First-principles data

CsNa2SrPt6B2 (P6/mmm) by r2SCAN => E_form -0.5 eV per atom
ZnTaSi2N4 (P-6m2) by r2SCAN => E_form -1.0 eV per atom
Fe2VO4(AsO4) (Pmmn) by r²SCAN+U => E_form -1.8 eV per atom
scandium zirconium nitride Sc3ZrN (R3m) by r2SCAN => E_form -0.8 eV per atom
holmium scandium selenide Ho6ScSe8 (Fm-3m) by r2SCAN => E_form -2.1 eV per atom
intermetallic Zr3NiBi7 (Pnma) by r2SCAN => E_form -0.3 eV per atom
SrYSc4Ga2Si2S2 (Pmmn) by r2SCAN => E_form -1.3 eV per atom
ordered CuSe0.5S0.5 (P3m1) by r2SCAN => E_form -0.2 eV per atom
titanium indium boride Ti7In2B12 (P-6m2) by r2SCAN => E_form -1.0 eV per atom
GaTi4Ge3Te4 (P-42m) by r2SCAN => E_form -0.6 eV per atom
NaCuBeSnS4 (I-4) by r²SCANh => E_form -0.8 eV per atom
CeZr2CN2 (C2/m) by r2SCAN => E_form -1.5 eV per atom
Ge16PF31 (P1) by r²SCAN+D4 => E_form -2.1 eV per atom
LiYbYWO6 (P21) by r2SCAN => E_form -3.0 eV per atom
intermetallic BaNi5Ga3 (P4/mbm) by r2SCAN => E_form -0.3 eV per atom
Ba7Fe8PdAs16O44 (Pm) by r²SCAN+U => E_form -1.9 eV per atom
titanium molybdenum gallium boride TiMo2Ga2B4 (Immm) by r2SCAN => E_form -0.6 eV per atom
MgTiNb7Ge4C6 (Pm) by r2SCAN => E_form -0.5 eV per atom
magnesium indium telluride MgIn2Te3 (R3m) by r²SCAN+rVV10 => E_form -0.5 eV per atom
Cd2GeTe4 (P-42m) by r²SCAN+rVV10 => E_form -0.3 eV per atom
silver scandium zirconium oxide Ag2Sc2ZrO6 (C2/m) by r2SCAN => E_form -2.7 eV per atom
nickel zinc nitride Ni8Zn2N3 (Cmmm) by r2SCAN => E_form -0.1 eV per atom
ZrO2 (P21/m) by r2SCAN => E_form -3.7 eV per atom; vs expt.: ZrO2 (baddeleyite, P21/c): formation enthalpy = -258.2 kcal/mol
NaInGe2 (C2221) by r²SCAN+rVV10 => E_form -0.2 eV per atom
thallium barium fluoride TlBa3F9 (R-3m) by r2SCAN => E_form -3.5 eV per atom
Sr4Zn3Si3O13 (P-43n) by r2SCAN => E_form -2.7 eV per atom
ytterbium zirconium nitride Yb4ZrN4 (R-3m) by r2SCAN => E_form -1.6 eV per atom
barium gallium oxide Ba4Ga2O7 (P21/c) by r2SCAN => E_form -2.7 eV per atom
Ag2Hg2SiSe3S2 (C2) by r2SCAN => E_form -0.3 eV per atom
Ag3Po2 (Immm) by r2SCAN => E_form 0.1 eV per atom
nickel platinum phosphide NiPtP4 (P21/c) by r2SCAN => E_form -0.6 eV per atom
titanium tantalum antimonide TiTa2Sb (P4/nmm) by r2SCAN => E_form -0.2 eV per atom